Simulation summary

Cu2O(100) with 5.6 bridging OH/nm² (model of native copper oxide), reaction [C2H5O]* + Hf(NMe2)4 → NMe2* + [C2H5O]Hf(NMe2)3 (Hf(NMe2)4 = tetrakis(dimethylamido)hafnium) at a full inhibitor layer of ethanol (bound by EtOH + OH* → C2H5O* + H2O; 5.6 per nm²), 1.43 nm² of surface per supercell | optB88-vdW//r2SCAN+rVV10 (remark: not checked against measurements) | overall reaction energy, separated reactants to separated products: 0.47 eV
wurtzite ZnO with Li on 8.33% of the cation sites and Al on 8.33% of the cation sites, stress-free, one quasi-random Zn40Li4Al4O48 cell | r2SCAN+rVV10 (remark: the same calculation in HSE06 missed its lab check) | calculated energy band gap (counting any defect levels): 1.29 eV
monoclinic Hf0.5Zr0.5O2, space group P21/c, with Si substituted on 6.25% of the cation sublattice, εxx = εyy = -1% referred to the polar phase's (001) plane, this phase's own lowest-energy orientation, one SQS realization, Hf15Zr15Si2O64 | r2SCAN+rVV10 (remark: not checked against measurements; the monoclinic phase is strongly distorted) | average low-frequency dielectric constant at constant strain: 18.6 | static relative permittivity perpendicular to the film plane, strain held fixed, long axis along the normal and twofold axis lying in the plane: 16.7 | direction-averaged optical permittivity: 4.63 | lowest principal static dielectric constant at constant strain: 16.1 | ε2^S (static, ε1^S ≤ ε2^S ≤ ε3^S, principal values): 17.7 | ε_max^S (static, largest principal value): 22.1
hydroxylated (-111) surface of monoclinic ZrO2, with 4.5 bridging OH groups per nm², reaction C6H11* + H2O → C6H12O + H* at a full inhibitor layer of 3-hexyne (bound by hexyne + H* → C6H11*; 3.0 per nm²), 1.33 nm² surface unit cell, gas-phase pressure of 10 Pa | transition-state theory on ωB97M-V//r2SCAN+rVV10 (remark: r2SCAN+rVV10 missed its lab check on layers' densities and losses; a higher saddle may lie on the way; with estimated vibrations) | log k (base 10, k in s⁻¹) for the surface reaction from the adsorbed state at 250 °C: -14.5